First-principles data

formula & symmetry & case & theory & mean density of states in a window of roughly ±0.4 eV centred on EF [states/eV per atom] \\
\hline
Zr2TiPdSi4 & Pm & Ga substituting for Si (site 2 of 4), 12.5% Ga & DFT-PBE & 0.548 \\